Simulation summary

Formula, Symmetry, Functional, Result
matlockite-type barium fluoroiodide, No. 129, PBE, theoretical least direct gap 4.06 eV
Cs3AuC4, No. 166, HSE06, volume 31.8 Å³/atom
CsAlO2 (cesium aluminate), No. 227, r2SCAN, density 4.75 g/cm³; energy above competing phases -162 meV/atom; cohesive energy 5.26 eV/atom
SrIr2ZnIn2, P6/mmm, r2SCAN, volume 20.4 Å³/atom
Ba3TiO5, No. 140, PBE, volume 18.0 Å³/atom
Ge2RuI6, No. 10, r²SCAN+rVV10, volume 34.7 Å³/atom
Ba3Fe2O6, I4/mmm, r²SCAN+U, magnetic moment 0.00 μB/atom
2H-AgCoO2, P63/mmc, r²SCAN+U, bulk modulus 188 GPa
Tl2BaSnTe4, No. 121, r²SCAN+rVV10, bulk modulus 25 GPa
Cr(SO4)F, C2/c, r²SCAN+U, volume 11.4 Å³/atom
BaY2F8 (BYF), No. 12, HSE06, theoretical least direct gap 9.62 eV
DyRh4Tl3, Im-3m, r2SCAN, formation energy -0.28 eV/atom